{"compound": "RhVO4", "space_group": "Pnc2", "method": "r²SCANh", "computed minimum direct energy gap [eV]": 1.81, "ρ [g/cc]": 6.06, "energy above the convex hull of competing phases [meV atom⁻¹]": 59}
{"compound": "LaBeB3O7", "space_group": "Pc", "method": "HSE06 hybrid DFT", "computed minimum direct energy gap [eV]": 7.52}
{"compound": "MgIn3SnP5", "space_group": "P1", "method": "HSE06 hybrid DFT", "computed minimum direct energy gap [eV]": 1.69}
{"compound": "BaSi(PO4)2", "space_group": "C2/m", "method": "HSE06 hybrid DFT", "computed minimum direct energy gap [eV]": 7.47}
{"compound": "CdGe6Te7", "space_group": "Cm", "method": "r²SCAN+rVV10", "computed minimum direct energy gap [eV]": 0.87}
{"compound": "LaLuSc2Te6", "space_group": "Cmc21", "method": "HSE06 hybrid DFT", "computed minimum direct energy gap [eV]": 1.87, "ρ [g/cc]": 5.61, "energy above the convex hull of competing phases [meV atom⁻¹]": 18}
{"compound": "CsCuZnTiSe4", "space_group": "Ama2", "method": "HSEsol", "computed minimum direct energy gap [eV]": 2.62, "computed band gap including spin-orbit coupling [eV]": 2.60, "ρ [g/cc]": 4.68, "energy above the convex hull of competing phases [meV atom⁻¹]": 20}
{"compound": "BaPbAl4O8", "space_group": "Ama2", "method": "r2SCAN meta-GGA", "computed minimum direct energy gap [eV]": 4.68}